First-principles data

Within PET-OMAD-S (machine-learned potential), HgBe2S2Se in R3m, #160 is found to have a bulk modulus of 69 GPa.
Within PET-OMAD-S (machine-learned potential), TiTaNb2 in Fm-3m, #225 is found to have a bulk modulus of 139 GPa.
Within HSE, BaMgPdCd in R3m, #160 is found to have a bulk modulus of 34 GPa.
ordered Mg0.75Cd0.25PtIn in P-43m, #215 was studied in GGA-PBEsol, where its bulk modulus equals 94 GPa.